Computed values

| crystal | space group | case | theory | density of states within about 0.4 eV of the Fermi level [states/eV per atom] |
|---|---|---|---|---|
| Mg14AgIn | #123 | neutral point defect Va_{Mg} (site 3 of 5), 32-atom cell | HSEsol | 0.385 |
| Nb2Mo2C3 | #12 | point defect Ti_{Nb}, 1 in 8 | DFT (PBEsol) | 0.404 |
| La3In5 | #63 | point defect Ge_{In} (site 3 of 3), 1 in 20 | hybrid DFT (HSE06) | 0.531 |
| C15 NbCr2 | Fd-3m | Sc substituting for Nb, 1 in 8 | DFT (PBEsol) | 0.965 |